HSE06 on r2SCAN geometries run on amorphous Ga-Zn oxide (Ga:Zn = 1:5), Zn atom (bonded to 4 O; 3.39 Å from the defect) at interstitial H (charge -1; as a hydroxyl; nearest metals Zn at 2.4 Å, Zn at 2.5 Å, Zn at 2.5 Å, Zn at 2.8 Å and Zn at 3.1 Å) (remark: such values missed their lab check; a learned potential made the glass; it may ionize in a larger cell; metals trap two of the electrons, and in HSE06 such forms are almost never as stable as charge +1) finished: ⁶⁷Zn C_Q = -18.3 MHz